DFT results

According to r²SCAN+rVV10, a two-dimensional (2D) nanosheet of WTeSe (space group Pm) (3 layers) (remark: doubtful) has a N(E) within ~0.2 eV of EF of 0.131 states/eV per atom.

According to PW91, the (100) surface plane of Ni2InBi (space group Pmn2_1) (8.1 Å film) has a N(E) within ~0.2 eV of EF of 0.672 states/eV per atom.

According to r2SCAN, CoNiAl2 (space group P21) has a N(E) within ~0.2 eV of EF of 0.731 states/eV per atom.

At the PBEsol level, the (11-20) surface plane of Ni2PAs (space group P-6m2) (7.0 Å film) shows a N(E) within ~0.2 eV of EF of 0.430 states/eV per atom.

At the r2SCAN level, the (010) surface plane of CoAuSe4 (space group P2_1/c) (9.0 Å film) shows a N(E) within ~0.2 eV of EF of 0.563 states/eV per atom.

According to r2SCAN, the (110) surface of TiTaSi4 (space group F222) (4.1 Å film) has a N(E) within ~0.2 eV of EF of 0.474 states/eV per atom.

According to PBEsol, a (100) slab of barium monosilicide (about 7 Å thick, with Ca for the outermost Ba) has a N(E) within ~0.2 eV of EF of 0.639 states/eV per atom.

According to PBEsol, the (110) surface of Ti2TaWN2 (space group P4mm) (8.6 Å film) has a N(E) within ~0.2 eV of EF of 0.529 states/eV per atom.

At the PBE+D3(BJ) level, a (001) slab of SnBi (about 10 Å thick, with Zn for the outermost Sn) (remark: doubtful) shows a N(E) within ~0.2 eV of EF of 0.563 states/eV per atom.

According to PBE, the (100) surface of NbV (space group Cmmm) (6.4 Å film) has a N(E) within ~0.2 eV of EF of 1.522 states/eV per atom.

At the PBEsol level, TiAl2 (space group Cmmm) shows a N(E) within ~0.2 eV of EF of 0.441 states/eV per atom.

At the PBE level, a (001) film of TiSi (about 10 Å thick, with Al for the outermost Si) shows a N(E) within ~0.2 eV of EF of 0.740 states/eV per atom, a DOS spin polarization near EF of -9.82 % and a largest single-site spin moment (m_max) of 0.432 μB.